Simulation summary

[r2SCAN+rVV10] fluorinated α-Al2O3(0001), with 15.3 F per nm², top Al atom (originally bonded to 3 O and 3 F) carrying 2 NH2 (the surface has 2 F fewer), 1.37 nm² cell (remark: a state may be metastable): atomic charge of Al from Bader analysis = 2.58 e, summed ligand Bader charge = -1.60 e, outward shift of the Al atom = 0.10 angstrom, smallest bond length linking the aluminum atom to the surface = 1.79 angstrom, number of surface bonds retained by the Al atom = 4
[r2SCAN+rVV10] α-AlF3(01-12), five-coordinated site, top Al atom (originally bonded to 5 F) carrying 3 OH (the surface has 3 F fewer), 1.92 nm² surface cell: atomic charge of Al from Bader analysis = 2.62 e, summed ligand Bader charge = -2.54 e, outward shift of the Al atom = 0.03 angstrom, smallest bond length linking the aluminum atom to the surface = 1.75 angstrom, number of surface bonds retained by the Al atom = 2